{"formula": "α-cristobalite SiO2(101) with 4.9 F per nm²", "case": "etch step (*O)SiF3 + F2(g) → *OF + SiF4(g) (F2 breaking the last Si-O back bond; once the site has reacted with 2 HF), 1.63 nm² cell", "xc": "r²SCAN+rVV10", "change in zero-point energy on adsorption, before reaction [eV]": 0.02, "ΔZPE of reaction (separated reactants → separated products) [eV]": 0.01}
{"formula": "Si(100)-(2×1), with one H on each dimer atom", "case": "etch step (*Ge)2(*SiH)SiH + HCl(g) → (*Ge)(*SiH)SiHCl + *GeH (HCl breaking the Si-Ge back bond; Ge in place of two of the site's Si neighbours), 1.18 nm² cell", "xc": "r²SCAN+rVV10", "change in zero-point energy on adsorption, before reaction [eV]": 0.03, "zero-point correction to ΔEr, infinitely separated reactants to product [eV]": 0.06}